ScHf2Si2 in P4/mbm, (100) surface, 7.0 Å film by MACE-MPA-0 (machine-learned potential) => surface energy 2.02 J m-2
In₃Ga₄P₆As in Cm, neutral As-on-Ga antisite defect (site 4 of 4), 28-atom cell, from the pure elements by r²SCAN+D3(BJ) (remark: doubtful: it includes the strain energy of another functional's geometry) => defect formation energy 2.63 eV
8H-ZnS, Ti on the Zn site (site 4 of 4), 1 in 24 by DFT-HSE06 => lattice parameter a 3.846 Å, lattice parameter c 25.14 Å, mean dopant–neighbour distance over the 4 closest atoms 2.456 Å, volumetric strain based on volume per atom 0.827 %
IrTe5, (010) film, about 8 Å thick by DFT (LDA) => workfunction 5.04 eV